[LAK on r²SCAN geometries] amorphous In-Ga-Zn-O (In:Ga:Zn = 1:3:6), Zn atom (bonded to 4 O at 1.93 to 2.05 Å), defect-free quenched configuration #5 (remark: such values missed their lab check; a learned potential made the glass): quadrupole coupling C_Q of ⁶⁷Zn = -16.4 MHz
[HSE06] bixbyite yttrium oxide, Si_Y, 6-coordinate Y site, mean Y–O bond length 2.28 Å, spin-only moments 0 μB (charge -1) and 1 μB (charge -2), charge -2 in a higher-lying local minimum (remark: it has rearranged away from the named sites; such values missed their lab check): relaxation energy (charge -1, from the geometry of charge -2) = 1.27 eV, Huang Rhys factor (charge -1, from the geometry of charge -2) = 34, effective phonon energy (charge -1, along the -1/-2 configuration coordinate) = 32 meV, effective phonon energy (charge -2, along the -1/-2 configuration coordinate) = 31 meV
[HISS] Si dangling bond (backed by three O) with added Br near the interface of SiO2 on Si0.75Ge0.25(110) strained to Si, d_int = 4.3 Å (in a-SiO2, from interface #2) (remark: one site in one model; shallow levels aren't counted; a lower structure may be missing): stable charge across the gap of Si0.75Ge0.25 = 0.00 e
[PBEsol on rescaled r²SCAN geometries] Pd2Al3 (space group P-3m1), free-standing 0.49 nm diameter [2-1-10] nanowire, 5 atoms per repeat, as Al3Pd2, 300 K, current along the wire (remark: not checked against measurements; partly reconstructed from the ideal cut): ballistic conductance = 3.00 G₀, ballistic conductance per cross-sectional area = 1.24 ×10¹⁵ S/m², ratio to the bulk's ballistic conductance per area = 2.22, ratio to the bulk's conductivity (at the same constant relaxation time) = 2.43
[DD-PBE0 on HSE06 geometries] silicon, Cr_i–Zn_Si center, charge 0, spin 2, about Cs symmetry, nucleus: Si with 4 Si at 2.33 to 2.36 Å, 4.86 Å from the atom with the most spin, mean of 2 alike (remark: the isotropic part lacks core polarization): isotropic ²⁹Si hyperfine coupling a = -7.26 MHz, axial ²⁹Si hyperfine coupling b (A∥ = a + 2b) = -0.39 MHz
[PBE0-D3(BJ)//ωB97X-D3(BJ)] gas-phase reaction of ScBr3 with Al(N(CH3)2)3 giving Sc(N(CH3)2)Br2 and Al(N(CH3)2)2Br by ligand exchange (remark: not checked against measurements): reaction enthalpy at 298 K = -7.4 kJ/mol
[transition-state theory on r²SCAN+rVV10] clean AlN(0001) 2x2, Al adatom model, reaction AlCl3(g) → AlCl2* + Cl* (dissociative adsorption; AlCl2 goes to the Al adatom and Cl to the Al rest atom) at an adatom and the nearest rest atom (bare Al and bare Al), A = 1.00 nm² per surface cell (remark: this method missed its lab check on barriers; a barrierless path may exist; a lower path may exist; one fragment hasn't reached its own site; the saddle may be that of another motion): log10 of the rate constant of crossing the barrier in s⁻¹ (from the adsorbed state, 1100 °C) = 10.6, log10 of the rate constant of crossing the barrier in s⁻¹ (from the adsorbed state, 1350 °C) = 11.0, log10 of the rate constant of crossing the barrier in s⁻¹ (from the adsorbed state, 1600 °C) = 11.3
[rev-vdW-DF2] the reaction WOCl4(g) + 2/3 CH3CH2OH(g) → W(s) + 1/3 CO2(g) + CO(g) + 4 HCl(g) (remark: this method missed its lab check, putting depositions too far uphill): electronic reaction energy = 3.63 eV, reaction free energy with each gas at 1 bar (200 °C) = 0.80 eV, reaction free energy with each gas at 1 bar (300 °C) = 0.31 eV, reaction free energy with each gas at 1 bar (400 °C) = -0.19 eV
[r²SCAN+rVV10] HF-modified GaN(0001) (7.6 HF adsorbed per nm², top Ga initially 75% OH-capped and 25% H2O-capped), removal of one surface atom as NH3(g), surface area of 1.05 nm² per cell (remark: not checked against measurements; a rebuilt layer, which a real surface needn't reach; an upper bound; the polar slab has an unscreened field; the starting surface has a lower form): removal energy (at the easiest site found, with any ligands taken from the surface) = 1.81 eV
[LAK on r²SCAN geometries] amorphous In-Ga-Zn-O (In:Ga:Zn = 1:4:1), O atom (bonded to 1 In, 1 Ga and 1 Zn; 3.44 Å from the defect) at an O vacancy holding one H (charge +1; as H on metal; the missing O was bonded to 2 Ga; nearest metals Ga at 1.8 Å, Ga at 2.4 Å, Zn at 2.7 Å, Ga at 2.9 Å and Zn at 3.0 Å) (remark: such values missed their lab check; a learned potential made the glass): quadrupole coupling C_Q of ¹⁷O = 5.50 MHz
[r²SCAN+rVV10] one Cr atom on free-standing pristine monolayer 1H-WSe2, at 2% biaxial tension (remark: not checked against measurements; assumes that the spin changes freely): barrier to pass through the sheet from where it lands = 1.46 eV
[ωB97M-V/SMD//B3LYP-D4] In(OH)2(H2O)-AsH2 + H2O2 reaction in water (In–As bond oxidation, cluster model of InAs), +6 explicit H₂O, c(etchant) = 1 mol/L, stepwise oxidation, alternative to the most favorable path found (remark: this method missed its lab check; probably too high, as this functional overestimates saddles with a long O-O bond; the metal has fewer neighbors than in many solids, so may react far more easily than its film; the metal may hold too few waters; ωB97M-V's barriers on metals are below measured ones): Gibbs energy barrier at 25 °C (largest rise from the reactants or any minimum reached first) = 126.0 kJ/mol
[rev-vdW-DF2] reaction ZrCl4* + Al* → ZrCl3* + AlCl* on Al-terminated D023-ZrAl3(110) (remark: the saddle is only one stage's, and another may be higher; the barrier may be too low, as DFT didn't follow the whole path; DFT didn't follow the whole path): Zr-Cl distance in the transition state (breaking bond) = 3.28 Å, Cl-Al distance in the transition state (forming bond) = 2.17 Å, magnitude of the transition state's imaginary frequency (rigid slab) = 81 cm-1, net Bader charge on the adsorbate in the transition state = -1.36 e, zero-point correction to the forward barrier = 0.00 eV
[HSE06] diamond (carbon), V_C–O_C center, net magnetization 3 μB (q = -1), 2 μB (q = -2) (remark: the spin is unsure; a lower electronic state was found; such barriers missed their lab check, and real ones can be far lower): Marcus capture barrier (electron capture at charge -1) = 0.02 eV
[rev-vdW-DF2] solid Lu(C9H19N2)(C5Me5)2 (C9H19N2 has SMILES CCC(=NC(C)C)[N-]C(C)C), P21/c molecular solid, 4 f.u. in each primitive cell, hypothetical packing borrowed from the analogous yttrium compound: mean Lu-N bond length = 2.294 Å, mean Lu-C bond length = 2.638 Å, shortest intermolecular C-H contact = 2.44 Å, shortest intermolecular C-C contact = 3.36 Å, shortest intermolecular H-H contact = 2.28 Å
[LAK with a full core hole on r²SCAN geometries] amorphous Ga-Zn-O with Ga:Zn = 1:5, O atom (of a hydroxyl; neighbours Zn at 1.92 Å (which has 4 O), Zn at 2.07 Å (4 O), Zn at 2.09 Å (4 O); H at 0.997 Å; 1.0 Å from the defect) at interstitial H (charge +1; as a hydroxyl; nearest metals Zn at 2.3 Å, Zn at 2.4 Å, Zn at 2.5 Å, Zn at 2.7 Å and Zn at 3.0 Å), broadening width 1 eV, energies corrected to reproduce the experimental peak in ZnO (remark: not checked against measurements; a learned potential made the glass): peak cross-section of the O K-edge absorption (1st of 2 peaks) = 1.44 Mb, peak cross-section of the O K-edge absorption (2nd of 2 peaks) = 0.44 Mb
[r²SCAN+rVV10] isolated Co atom adsorbed on Ru(0001) covered by two pseudomorphic Al overlayers (remark: the adatom is metastable, as it's lower once it enters or rearranges the surface; probably depends on the cell's size; the added element's arrangement is assumed): energy change on exchange with a surface atom = -3.973 eV
[RPBE ΔSCF on r²SCAN+rVV10 geometries] bare C54-TiSi2(001), surface Ti atom (bonded to 8 Si, and to S of the adsorbate; 0.1 Å below the adsorbate-free surface's top heavy atom) beside adsorbed atomic S, coverage 0.64 per nm² (remark: its lab check passed, but had no case like this; the thin slab distorts; the surface is metastable, as it has a lower form): core-level Ti 2p3/2 binding-energy shift (relative to the substrate's own line) = 0.40 eV
[HSE06] oxygen interstitial near the interface between orthorhombic Hf0.5Zr0.5O2(100) and amorphous SiO2, 0.4 Å into the orthorhombic Hf0.5Zr0.5O2 from interface 1, bonded to 1 Hf + 2 O at charge +2, bonded to 1 Hf + 1 Si + 1 Zr at charge -2 (remark: one site in one model; its depth differs with its charge): net spin moment (charge state +1) = 1 μB, length of the O atom's shortest bond, to O (charge state +1) = 1.334 Å, intrinsic atomic orbital (IAO) charge of the O atom (charge state +1) = -0.34 e, largest Hirshfeld spin of one atom, on O (charge state +1) = 0.71 μB
[PBEsol] Ar at the Σ5 (210)[001] symmetric tilt grain boundary in bcc Mo, one solute atom per 0.89 nm² (remark: only its sign in r2SCAN was checked against measurements): Rice-Wang change in the work of separation per solute atom (negative if embrittling) (solute at its most stable site on either fracture surface) = -6.27 eV
[HSE06] magnesium oxide, V_O–Ga_Mg center, minimum-energy configuration at every charge state (remark: the supercell may bias an open shell's anisotropy; not checked against measurements): transition level above the valence band top at a hydrostatic volume change of -1.5% (+1/0) = 5.623 eV, transition level above the valence band top at a hydrostatic volume change of +1.5% (+1/0) = 5.438 eV, transition level above the valence band top at -2% biaxial strain in the (001) plane in the most favourable orientation (+1/0) = 5.655 eV, transition level above the valence band top at +2% biaxial strain in the (001) plane in the most favourable orientation (+1/0) = 5.343 eV, transition level above the valence band top at -1% strain under uniaxial stress along [110] in the most favourable orientation (+1/0) = 5.537 eV, transition level above the valence band top at +1% strain under uniaxial stress along [110] in the most favourable orientation (+1/0) = 5.445 eV
[transition-state theory on r²SCAN+rVV10 with PBEsol's prefactor] lone Zn adatom on stepped Rh(111) at the B step (triangular microfacet) (remark: this method missed its lab check on barriers; the slab's magnetism may be an artefact; the prefactor is assumed, and may be tenfold off): rate per path of descending the step by exchange (25 °C) = 850 s⁻¹, rate per path of descending the step by exchange (100 °C) = 64000 s⁻¹, rate per path of descending the step by exchange (250 °C) = 9e+06 s⁻¹, rate per path of descending the step by exchange (400 °C) = 1.4e+08 s⁻¹
[r²SCAN] polar o-ZrO2 co-doped on the cation sublattice with Si (3.12%) and Sn (3.12%), stress-free cell, one SQS of composition Zr30SiSnO64, uniform +P to -P reversal, polar ↔ spacer layers (remark: the same calculation in r2SCAN+rVV10 missed its lab check; real films switch at far lower fields): intrinsic coercive field from the path's steepest slope (forward) = 4.3 MV/cm, intrinsic coercive field from the path's steepest slope (backward) = 4.4 MV/cm
[a mean-field microkinetic model on rev-vdW-DF2 (worse than guessing on published processes)] thermal ALD of Mo5Si3 on Si-terminated Mo5Si3(110) from MoO2Cl2, then SiH4, doses: 10 Pa for 2 s then 100 Pa for 10 s, with 5 s purges (remark: this model missed its lab check; some by-products' volatility is assumed; saturation is unsure, as dense layers rebuild the surface; no growth of Mo5Si3, with solid SiO2 favoured; that may be false, as this functional puts deposition too far uphill): net Mo growth per cycle (400 °C) = 0.00 atoms/nm², net Si growth per cycle (400 °C) = 0.00 atoms/nm²
[HSE06 on r²SCAN geometries] boron arsenide (space group F-43m, no. 216), under [221] uniaxial tensile stress (remark: the same calculation in r2SCAN missed its lab check): ideal tensile strength (estimated at r2SCAN's peak strain) = 31.4 GPa
[rev-vdW-DF2//r²SCAN+rVV10] α-cristobalite SiO2(101) with 4.9 single silanols per nm², reaction O-Zr(NEtMe)3* + NH3 → O-Zr(NH2)(NEtMe)2* + HNEtMe (co-reactant's ligand exchange; following O-H* + Zr(NEtMe)4 → O-Zr(NEtMe)3* + HNEtMe; the grafted Zr is bonded to one O and one OH of the surface), 1.63 nm² cell (remark: r2SCAN+rVV10 missed its lab check on barriers; a lower path may exist; the path ends above the lowest product, and the step's own rise may be far lower): overall barrier (largest rise from any state to a later one, desorption included) = 1.28 eV
[HSE06] m-zirconia, Ag_Zr, net magnetization 0 μB (q = +1), 1 μB (q = 0) (remark: the same atoms are lower as another defect; the spin is unsure; one charge is never the lowest (negative U); one vibration describes it poorly; from an extrapolated curve; such values missed their lab check): Huang Rhys factor (charge +1, from the geometry of charge 0) = 50
[r²SCAN ΔSCF on r²SCAN+rVV10 geometries] clean rutile TiO2(110) surface, surface Ti atom (bonded to H and 5 O; 1.0 Å below the adsorbate-free surface's top heavy atom) beside the adsorbed product of the step H2 → H* + H* (H2 dissociates at a bond to H), at a coverage of 0.87/nm² (remark: the product may have lower forms; less sure for a transition metal in a compound): initial-state part of the Ti 2p3/2 shift (relative to the substrate's own line) = -0.42 eV
[PBEsol ΔSCF on r²SCAN+rVV10 geometries] hydroxylated hexagonal La2O3(0001), with 10.0 OH per nm², Ti atom (in Cl3Ti; bonded to 3 Cl, and to 3 O of the surface) of the adsorbed product of the step O-H* + TiCl4 → O-TiCl3* + HCl, coverage 0.83 per nm² (remark: its lab check passed, but had no case like this; one of several forms of this termination; the surface is metastable, as it has a lower form; its calibration, in a metal, may not carry over; the product may have lower forms; a little less sure, as it converged slowly; less sure for a transition metal in a compound): core-level Ti 2p3/2 binding energy (from the vacuum level of the adsorbate-free surface, calibrated to one measured line) = 460.81 eV
[HISS + transition-state theory with a kT/h prefactor] Si dangling bond with two Si and one O back bonds near the Si(001)/HfSiO4 interface, 0.7 Å into the Si from interface 1, the upper (001) face of Si against HfSiO4, total charge +1, reaction: Si-H + H in a bond of the channel → bare Si + H2 (remark: one path at one site in one model; the same calculation in HSE06 missed its lab check): log10 of the zero-point-corrected reverse rate per second (at 125 °C) = 3.5, log10 of the zero-point-corrected reverse rate per second (at 400 °C) = 7.6
[RPBE] Ru substituting for Al at the Al3Sc(111)/Ti-terminated TiN(111) coincidence interface, 1 solute per 0.87 nm², 1:4 surface unit cell match, twist angle 0°, TiN strain -3.4% and -3.4% (remark: not checked against measurements; an idealized interface, with no sites tried inside the TiN): segregation energy from a substitutional site in bulk Al3Sc (negative if bound) (most stable site) = 0.30 eV
[r²SCAN] h-BN (space group P63/mmc), C on B's site next to a vacancy of N, at the measured lattice, charge -2: Bader charge of B (one atom 2.5 Å from the defect's centre, the lower in value of 2 sorts there) = 2.17 e, Bader charge of B (one atom 2.5 Å from the defect's centre, the higher in value of 2 sorts there) = 2.24 e, Bader charge of N (one atom 2.7 Å from the defect's centre) = -2.22 e, Bader charge of N (one atom 2.9 Å from the defect's centre) = -2.20 e, Bader charge of B (one atom 3.0 Å from the defect's centre) = 2.08 e, Bader charge of B (one atom 3.2 Å from the defect's centre) = 2.19 e